First-principles data

[DFT (r2SCAN)] C19 Er10 Ru10 in Cm, No. 8: C11 = 434 GPa, C12 = 111 GPa, C13 = 153 GPa, C22 = 307 GPa, C23 = 110 GPa, C33 = 363 GPa
[DFT (r2SCAN)] Al1 Hf1 Sc1 Zr1 in Pmmm, No. 47: ε2^inter(0.5 eV) = 66, ε2^inter(0.75 eV) = 50, ε2^inter(1 eV) = 39, ε2^inter(1.25 eV) = 36, ε2^inter(1.5 eV) = 33, ε2^inter(2 eV) = 22
[r²SCAN+rVV10] PdSn4P2 in P2/m: formation energy = -0.2 eV per atom
[DFT (r2SCAN)] La2 Pt2 Si1 in Immm, No. 71: distance between the nearest platinum and silicon atoms = 2.62 angstrom, distance between the nearest lanthanum and platinum atoms = 3.09 angstrom
[DFT (r2SCAN)] F6 Rb2 Se1 in P-3m1, No. 164: formation energy = -2.4 eV per atom
[DFT (r2SCAN)] As3 La2 Pd4 Sb1 in P-4m2, No. 115: ε2^inter(3 eV) = 10, ε2^inter(5 eV) = 8.1
[DFT (r2SCAN)] K1 Na3 Pa2 S6 in C2/m, No. 12: theoretical Eg = 0.6 eV
[DFT (r2SCAN)] Ca2 Ga1 Ge3 Rh4 in P-4m2, No. 115: distance between the nearest rhodium and germanium atoms = 2.45 angstrom, distance between the nearest rhodium and gallium atoms = 2.49 angstrom, distance between the nearest calcium and rhodium atoms = 3.20 angstrom
[DFT (r2SCAN)] Au2In3Ga in P-4m2: ε2^inter(3 eV) = 8.0, ε2^inter(5 eV) = 3.6
[r²SCAN+rVV10] Na2TlPSe4 in P-421c: theoretical Eg = 1.9 eV
[r²SCAN+U] Ce1 Mn1 O6 Pu1 in P4₂nm, No. 102: formation energy relative to the convex hull = 224 meV/atom, volumetric mass density = 7.10 g/cm3
[DFT (r2SCAN)] C1 S5 Zr5 in C2/m, No. 12: density of states at the Fermi level = 0.28 per eV per atom